First-principles data

an optimally tuned hybrid (PBE-based) gives scheelite-type potassium perrhenate a tuned share of exact exchange at short range of 27.8 % and a spread of the Wannier function that it's tuned on of 3.01 Å².